Simulation summary

Formula  Space group  Case  Method  Volume per atom [Å³/atom]
Rb2Ag2HfTe4  C2/m  +2% biaxial strain in the (001) plane  SOGGA  31
TaW2Se4Te2  #156  -  rVV10  24